{"formula": "monoclinic Zn5HgS4Se2", "sg": "#8", "xc": "PBE+D3", "hole effective mass m_h* harmonically averaged over directions [mₑ]": 0.392}
{"formula": "orthorhombic Ag5PS4Cl2", "sg": "#38", "case": "(010) plane strained biaxially by +0.8%", "xc": "GLLB-SC", "hole effective mass m_h* harmonically averaged over directions [mₑ]": 1.320}
{"formula": "cubic rubidium bromide (RbBr)", "sg": "#225", "case": "at the lattice parameters of KBr", "xc": "PBE+D3", "hole effective mass m_h* harmonically averaged over directions [mₑ]": 1.226}
{"formula": "orthorhombic Zn5MgS6", "sg": "#25", "xc": "DFT (PBEsol)", "hole effective mass m_h* harmonically averaged over directions [mₑ]": 0.401, "isotropic shear modulus μ (Hill approximation) [GPa]": 30.24, "E_VRH [GPa]": 79.94, "Poisson's ratio ν_H in the Hill approximation": 0.322, "aggregate compressional wave velocity V_P [km s⁻¹]": 5.495}
{"formula": "8H-SiC", "sg": "P63mc", "case": "+0.75% biaxial strain in the (0001) plane", "xc": "GFN1-xTB (tight binding)", "hole effective mass m_h* harmonically averaged over directions [mₑ]": 0.890, "strain energy E_s [meV/atom]": 1.931, "average in-plane stress (tensile positive) [GPa]": 3.607, "experiment": "unstrained SiC (4H, P63mc): hole mass = 1 m_e (density-of-states)"}
{"formula": "rhombohedral Cd3Mg2SeTe4", "sg": "#160", "xc": "DFT (PBE)", "hole effective mass m_h* harmonically averaged over directions [mₑ]": 0.259}
{"formula": "tetragonal Sn2PbCaO6", "sg": "#123", "xc": "DFT (PBEsol)", "remark": "doubtful", "hole effective mass m_h* harmonically averaged over directions [mₑ]": 1.696}
{"formula": "fluorite-type SrCl2", "sg": "Fm-3m", "case": "+2% biaxial strain in the (001) plane, other dimensions held", "xc": "DFT (PBEsol)", "hole effective mass m_h* harmonically averaged over directions [mₑ]": 1.026, "strain energy E_s [meV/atom]": 6.019, "average in-plane stress (tensile positive) [GPa]": 1.709}
{"formula": "trigonal tungsten sulfoselenide (WSeS)", "sg": "#164", "case": "under uniaxial strain of +2.4% in the [1-100] direction", "xc": "DFT (r2SCAN)", "hole effective mass m_h* harmonically averaged over directions [mₑ]": 0.662}
{"formula": "cubic FeMgPbH6", "sg": "#216", "xc": "DFT (r2SCAN)", "hole effective mass m_h* harmonically averaged over directions [mₑ]": 3.067}
{"formula": "rhombohedral yttrium orthoaluminate (YAlO3)", "sg": "#160", "xc": "DFT (PBEsol)", "hole effective mass m_h* harmonically averaged over directions [mₑ]": 3.485}
{"formula": "CdMg4S3Se2", "sg": "R3m", "xc": "DFT (r2SCAN)", "hole effective mass m_h* harmonically averaged over directions [mₑ]": 0.681}
{"formula": "β-magnesium chloride", "sg": "#164", "case": "(0001) plane strained biaxially by +0.5%", "xc": "DFT (r2SCAN)", "hole effective mass m_h* harmonically averaged over directions [mₑ]": 1.303}
{"formula": "InYAl2N4", "sg": "P-42m", "case": "+1.5% biaxial strain in the (110) plane, other dimensions held", "xc": "DFT (PBEsol)", "hole effective mass m_h* harmonically averaged over directions [mₑ]": 1.437}
{"formula": "CsTlCl2", "sg": "P-3m1", "xc": "DFT (PBEsol)", "hole effective mass m_h* harmonically averaged over directions [mₑ]": 1.897, "isotropic shear modulus μ (Hill approximation) [GPa]": 6.79, "E_VRH [GPa]": 18.08, "stiffness matrix element C11 [GPa]": 22.69, "stiffness matrix element C12 [GPa]": 14.59}
{"formula": "orthorhombic titanium orthosilicate (TiSiO4)", "sg": "#65", "xc": "DFT (r2SCAN)", "hole effective mass m_h* harmonically averaged over directions [mₑ]": 1.848}
{"formula": "orthorhombic Ga2AlN3", "sg": "#42", "xc": "LAK", "hole effective mass m_h* harmonically averaged over directions [mₑ]": 1.012}
{"formula": "tetragonal InAlCdTe4", "sg": "#82", "xc": "DFT (PBEsol)", "hole effective mass m_h* harmonically averaged over directions [mₑ]": 0.225}
{"formula": "monoclinic TiGeSiO6", "sg": "#3", "xc": "DFT (PBEsol)", "hole effective mass m_h* harmonically averaged over directions [mₑ]": 2.544}
{"formula": "tetragonal TiZrSr2O6", "sg": "#99", "xc": "DFT (PBE)", "remark": "doubtful", "hole effective mass m_h* harmonically averaged over directions [mₑ]": 1.516}
{"formula": "SiO2", "sg": "C2/c", "xc": "DFT (r2SCAN)", "remark": "doubtful", "hole effective mass m_h* harmonically averaged over directions [mₑ]": 2.766}
{"formula": "orthorhombic SnTi2SiO8", "sg": "#47", "xc": "DFT (PBE)", "hole effective mass m_h* harmonically averaged over directions [mₑ]": 1.934}
{"formula": "tetragonal KRbBrI", "sg": "#123", "case": "(001) plane strained biaxially by +2.4%", "xc": "revPBE+D3", "hole effective mass m_h* harmonically averaged over directions [mₑ]": 1.606, "strain energy E_s [meV/atom]": 3.972, "average in-plane stress (tensile positive) [GPa]": 0.597}
{"formula": "monoclinic AlInB2N4", "sg": "#6", "case": "(010) plane strained biaxially by +3%", "xc": "DFT (PBE)", "remark": "doubtful", "hole effective mass m_h* harmonically averaged over directions [mₑ]": 0.312}